DFT results

a learned potential run on amorphous Sb25Te75 finished: mass per unit volume = 6.076 g cm⁻³, atomic number density = 29.01 atoms/nm³, mean coordination number (MCN) = 3.124
r²SCAN with HSE06's shift run on GeTeSe glass (atomic ratio Ge:Te:Se = 30:45:25) (remark: a learned potential made the glass) finished: refractive index at 1550 nm = 3.563
r²SCAN+rVV10 run on SiSbSe glass (atomic ratio Si:Sb:Se = 16:20:64) (remark: a learned potential made the glass) finished: density (d) = 4.294 g cm⁻³, Young's modulus E = 16.0 GPa, average CN = 2.58, average bond distance = 2.460 Å, energy of formation = -0.296 eV/atom
DFT (r2SCAN) run on Zr–Hf–Si–Al–O–N glass (20.5 at.% Zr, 11.9 at.% Hf, 2.6 at.% Si, 2.2 at.% Al, 41.4 at.% O and 21.3 at.% N) (remark: a learned potential made the glass) finished: DC dielectric constant = 24.9
DFT (r2SCAN) run on Sn₂₅.₃Ge₈O₆₆.₇ glass (remark: a learned potential made the glass) finished: DC dielectric constant = 12.9
DFT (r2SCAN) run on Si₂₆.₁B₄.₉Al₃.₈O₆₅.₂ glass (remark: a learned potential made the glass) finished: DC dielectric constant = 3.99
DFT (r2SCAN) run on GeSeS glass (atomic ratio Ge:Se:S = 33:34:33) (remark: a learned potential made the glass) finished: DC dielectric constant = 7.04
DFT (r2SCAN) run on amorphous Fe65Ni25Zr10 (remark: a learned potential made the glass) finished: density (d) = 7.827 g cm⁻³, average CN = 12.5, average bond distance = 2.633 Å, energy of formation = 0.0142 eV/atom
r²SCAN with HSE06's shift run on amorphous Al58Si35Ba7 oxide (remark: a learned potential made the glass) finished: calculated Eg (Tauc) = 6.09 eV, refractive index at 633 nm = 1.604
r²SCAN with HSE06's shift run on Al₃₈.₄Sr₂O₅₉.₆ glass (remark: a learned potential made the glass) finished: calculated Eg (Tauc) = 5.46 eV, refractive index at 633 nm = 1.683
r²SCAN+rVV10 run on amorphous Y80Hf14Sr6 oxide (remark: a learned potential made the glass) finished: density (d) = 5.631 g cm⁻³, Young's modulus E = 107 GPa, mean cation coordination number = 6.05, average bond distance = 2.271 Å, energy of formation = -3.77 eV/atom
r²SCAN+rVV10 run on In₂₄.₇Ga₆.₉Zn₅.₇Ge₃.₂O₅₉.₅ glass (remark: a learned potential made the glass) finished: density (d) = 6.269 g cm⁻³, Young's modulus E = 102 GPa, mean cation coordination number = 5.15, average bond distance = 2.070 Å, energy of formation = -1.79 eV/atom
r²SCAN+rVV10 run on Si–Y–O–N glass (28.8 at.% Si, 11.2 at.% Y, 31.2 at.% O and 28.8 at.% N) (remark: a learned potential made the glass) finished: density (d) = 3.616 g cm⁻³, Young's modulus E = 142 GPa, mean cation coordination number = 4.67, average bond distance = 1.955 Å, energy of formation = -2.26 eV/atom
DFT (r2SCAN) run on Ta₁₃.₆Hf₁₁.₉Mg₈.₅O₆₆.₁ glass (remark: a learned potential made the glass) finished: DC dielectric constant = 16.9
r²SCAN with HSE06's shift run on Ta₁₅.₂Ti₆.₇Ge₆.₁Nb₂.₄O₆₉.₆ glass (remark: a learned potential made the glass) finished: calculated Eg (Tauc) = 4.40 eV, refractive index at 633 nm = 2.053
r²SCAN with HSE06's shift run on Al–Zr–O–N glass (22.3 at.% Al, 16.8 at.% Zr, 48.7 at.% O and 12.2 at.% N) (remark: a learned potential made the glass) finished: calculated Eg (Tauc) = 4.05 eV, refractive index at 633 nm = 2.061
r²SCAN+rVV10 run on amorphous Sn8Se71S21 (remark: a learned potential made the glass) finished: density (d) = 3.959 g cm⁻³, Young's modulus E = 12.0 GPa, average CN = 2.17, average bond distance = 2.369 Å, energy of formation = 0.0180 eV/atom
DFT (r2SCAN) run on amorphous Ta74Al16Zr10 oxide (remark: a learned potential made the glass) finished: DC dielectric constant = 16.7
DFT (r2SCAN) run on glassy FeTaSiP (atomic ratio Fe:Ta:Si:P = 56:10:16:18) (remark: a learned potential made the glass) finished: density (d) = 7.937 g cm⁻³, average CN = 11.6, average bond distance = 2.582 Å, energy of formation = -0.183 eV/atom
r²SCAN+rVV10 run on GeAsTe glass (atomic ratio Ge:As:Te = 42:21:37) (remark: a learned potential made the glass) finished: density (d) = 5.345 g cm⁻³, Young's modulus E = 31.5 GPa, average CN = 3.06, average bond distance = 2.600 Å, energy of formation = 0.0805 eV/atom
r²SCAN with HSE06's shift run on Ti₂₀.₅Zr₈.₅Al₅.₁O₆₅.₈ glass (remark: a learned potential made the glass) finished: calculated Eg (Tauc) = 4.16 eV, refractive index at 633 nm = 2.269
r²SCAN+rVV10 run on La₂₁.₄Si₁₂.₄Al₃.₈O₆₂.₅ glass (remark: a learned potential made the glass) finished: density (d) = 4.992 g cm⁻³, Young's modulus E = 83.4 GPa, mean cation coordination number = 5.84, average bond distance = 2.260 Å, energy of formation = -3.50 eV/atom
r²SCAN+rVV10 run on Hf₂₂.₇Si₆.₃Zr₄.₃O₆₆.₇ glass (remark: a learned potential made the glass) finished: density (d) = 7.468 g cm⁻³, Young's modulus E = 130 GPa, mean cation coordination number = 5.88, average bond distance = 2.042 Å, energy of formation = -3.56 eV/atom
r²SCAN+rVV10 run on Hf–La–Zr–O–N glass (21.2 at.% Hf, 10.2 at.% La, 7.8 at.% Zr, 35.9 at.% O and 24.9 at.% N) (remark: a learned potential made the glass) finished: density (d) = 7.915 g cm⁻³, Young's modulus E = 124 GPa, mean cation coordination number = 5.90, average bond distance = 2.240 Å, energy of formation = -2.85 eV/atom
r²SCAN with HSE06's shift run on GeSbTeS glass (atomic ratio Ge:Sb:Te:S = 11:24:40:25) (remark: a learned potential made the glass) finished: refractive index at 1550 nm = 3.632
r²SCAN with HSE06's shift run on Nb₁₈.₆Ta₁₀O₇₁.₄ glass (remark: a learned potential made the glass) finished: calculated Eg (Tauc) = 4.20 eV
r²SCAN with HSE06's shift run on AsTeSe glass (atomic ratio As:Te:Se = 40:17:43) (remark: a learned potential made the glass; this method failed a lab check: Tauc gap, between like materials) finished: calculated Eg (Tauc) = 1.21 eV
DFT (r2SCAN) run on Hf–Zr–Al–O–N glass (16.6 at.% Hf, 11.7 at.% Zr, 9.5 at.% Al, 44.8 at.% O and 17.4 at.% N) (remark: a learned potential made the glass) finished: DC dielectric constant = 21.5
r²SCAN+rVV10 run on Pb₁₇.₄Bi₁₅.₂Ga₁₀.₉O₅₆.₅ glass (remark: a learned potential made the glass) finished: density (d) = 7.751 g cm⁻³, Young's modulus E = 39.2 GPa, mean cation coordination number = 4.37, average bond distance = 2.201 Å, energy of formation = -1.44 eV/atom
r²SCAN+rVV10 run on amorphous Sb18Ge5S58Te19 (remark: a learned potential made the glass) finished: density (d) = 3.949 g cm⁻³, Young's modulus E = 18.2 GPa, average bond distance = 2.444 Å, energy of formation = -0.0743 eV/atom
r²SCAN+rVV10 run on Y₁₉Zr₁₇.₅O₆₃.₅ glass (remark: a learned potential made the glass) finished: density (d) = 5.287 g cm⁻³, Young's modulus E = 122 GPa, mean cation coordination number = 6.32, average bond distance = 2.216 Å, energy of formation = -3.76 eV/atom
r²SCAN+rVV10 run on amorphous Ge15Te55S30 (remark: a learned potential made the glass) finished: density (d) = 4.623 g cm⁻³, Young's modulus E = 18.1 GPa, average CN = 2.40, average bond distance = 2.529 Å, energy of formation = -0.0498 eV/atom